{"compound": "tetragonal WCo2Cu", "space_group": "#139", "method": "r2SCAN", "formation energy [eV atom⁻¹]": 0.18}